First-principles data

Crystal & Case & Theory & Remark & Isotropic ¹¹⁵In hyperfine coupling [MHz] & Principal ¹¹⁵In hyperfine value (smallest in size) [MHz] & Principal ¹¹⁵In hyperfine value (middle in size) [MHz] & Principal ¹¹⁵In hyperfine value (largest in size) [MHz] \\
\hline
amorphous In-Ga-Zn oxide (In:Ga:Zn = 3:1:1) & In atom (neighbours O at 2.10, 2.16, 2.21, 2.33 and 2.41 Å; H at 1.93 Å; nearest metal Zn at 2.85 Å; 1.93 Å from the defect) at an O vacancy holding one H (charge 0; as H on metal; the missing O was bonded to 2 In and 1 Zn; nearest metals In at 1.9 Å, Zn at 2.0 Å, In at 2.5 Å, Ga at 3.3 Å and In at 3.5 Å) & LAK on r2SCAN geometries & not checked against measurements; a learned potential made the glass; it may ionize in a larger cell; the isotropic part lacks core polarization; this form is never the stable one in HSE06 & 201 & 190 & 191 & 223 \\